Computed values

With HISS, we obtain for a Ga dangling bond (backed by two As and one O) with added NH2 near the interface of Al2O3 on cation-terminated In0.5Ga0.5As(001) (0.3 Å into the In0.5Ga0.5As from interface 2, the lower cation-terminated (001) face of In0.5Ga0.5As against Al2O3) (remark: one site in one model; shallow levels aren't counted; a lower structure may be missing; the passivant also bonds to other atoms) a stable charge state for E$_F$ from E$_V$ to E$_C$ in In$_{0.5}$Ga$_{0.5}$As of 0.00 e.